Computed values

Cd2Zn3S2Se3 (R3m) by HSE (remark: without LO-TO splitting) → highest phonon wavenumber at q = 0 (without LO–TO splitting) 323 cm-1